crystal, space group, theory, bulk modulus [GPa]
LaY3Co2In2, Cm, PET-OMat-S (machine-learned potential), 53